DFT results

Within r²SCAN+rVV10, CdSb2 in I4122 is found to have a bandgap pressure coefficient α_P of 6.8 meV/GPa, a computed change in band gap per unit volumetric strain of -0.24 eV, a computed V(∂E_g^dir/∂V) of -2.95 eV and a K of 35.8 GPa.

C4H6HgN8 in I41/a was studied in r²SCAN+rVV10, where its bandgap pressure coefficient α_P equals -70.4 meV/GPa, its computed change in band gap per unit volumetric strain equals 1.34 eV, its computed V(∂E_g^dir/∂V) equals 1.90 eV and its K equals 19.0 GPa.

Within r²SCAN+rVV10, Al2P4S13 in P-1 is found to have a bandgap pressure coefficient α_P of -26.4 meV/GPa, a computed change in band gap per unit volumetric strain of 0.41 eV, a computed V(∂E_g^dir/∂V) of 0.51 eV and a K of 15.4 GPa.

SrIn2P2 in P63/mmc was studied in r²SCAN+rVV10, where its bandgap pressure coefficient α_P equals 98.3 meV/GPa, its computed change in band gap per unit volumetric strain equals -5.81 eV, its computed V(∂E_g^dir/∂V) equals -5.81 eV and its K equals 59.1 GPa.

Within r2SCAN, SrB2C2 in I4/mcm is found to have a bandgap pressure coefficient α_P of -11.8 meV/GPa, a computed change in band gap per unit volumetric strain of 1.34 eV, a computed V(∂E_g^dir/∂V) of 0.30 eV and a K of 114 GPa.

SrMg3TiN4 in Cm was studied in r2SCAN, where its bandgap pressure coefficient α_P equals 7.4 meV/GPa, its computed change in band gap per unit volumetric strain equals -0.84 eV, its computed V(∂E_g^dir/∂V) equals -3.47 eV and its K equals 114 GPa.

Within r²SCAN+U+rVV10, Rb2MnCl6 in Fm-3m is found to have a bandgap pressure coefficient α_P of -45.0 meV/GPa, a computed change in band gap per unit volumetric strain of 0.87 eV, a computed V(∂E_g^dir/∂V) of 0.79 eV, a relative change in magnetic moment per unit volumetric strain, (dM/M)/(dV/V) of 0.15 and a K of 19.3 GPa.

Within r2SCAN, AgMn2InS4 in I-42m is found to have a bandgap pressure coefficient α_P of 28.0 meV/GPa, a computed change in band gap per unit volumetric strain of -1.68 eV, a computed V(∂E_g^dir/∂V) of -1.68 eV, a relative change in magnetic moment per unit volumetric strain, (dM/M)/(dV/V) of 0.22 and a K of 60.0 GPa.

Within r2SCAN, La2ZnHfO6 in R-3 is found to have a bandgap pressure coefficient α_P of -13.5 meV/GPa, a computed change in band gap per unit volumetric strain of 2.12 eV, a computed V(∂E_g^dir/∂V) of 2.12 eV and a K of 157 GPa.

Within r²SCAN+U, MgZnNi4O8 in C2/m is found to have a bandgap pressure coefficient α_P of -20.4 meV/GPa, a computed change in band gap per unit volumetric strain of 3.12 eV, a computed V(∂E_g^dir/∂V) of 3.01 eV, a relative change in magnetic moment per unit volumetric strain, (dM/M)/(dV/V) of -0.06 and a K of 153 GPa.

AgAlMo2O8 in C2/c was studied in r2SCAN, where its bandgap pressure coefficient α_P equals -58.6 meV/GPa, its computed change in band gap per unit volumetric strain equals 2.39 eV, its computed V(∂E_g^dir/∂V) equals 2.16 eV and its K equals 40.8 GPa.

Ca3Ni2Si4O14 in C2/c was studied in r²SCAN+U, where its bandgap pressure coefficient α_P equals 36.7 meV/GPa, its computed change in band gap per unit volumetric strain equals -3.86 eV, its computed V(∂E_g^dir/∂V) equals -4.16 eV, its relative change in magnetic moment per unit volumetric strain, (dM/M)/(dV/V) equals 0.56 and its K equals 105 GPa.

Within r²SCAN+rVV10, Ba3Se2S in C2/c is found to have a bandgap pressure coefficient α_P of -37.6 meV/GPa, a computed change in band gap per unit volumetric strain of 1.60 eV, a computed V(∂E_g^dir/∂V) of 2.04 eV and a K of 42.4 GPa.

Within r2SCAN, YBi7Ti6O24 in P1 is found to have a bandgap pressure coefficient α_P of 0.7 meV/GPa, a computed change in band gap per unit volumetric strain of -0.06 eV, a computed V(∂E_g^dir/∂V) of -1.61 eV and a K of 86.0 GPa.

C7H8S in P21/c was studied in r²SCAN+rVV10, where its bandgap pressure coefficient α_P equals -178 meV/GPa, its computed change in band gap per unit volumetric strain equals 1.98 eV, its computed V(∂E_g^dir/∂V) equals 1.27 eV and its K equals 11.1 GPa.

Na2LiB5P2O14 in P21/m was studied in r2SCAN, where its bandgap pressure coefficient α_P equals 29.8 meV/GPa, its computed change in band gap per unit volumetric strain equals -1.65 eV, its computed V(∂E_g^dir/∂V) equals -1.65 eV and its K equals 55.4 GPa.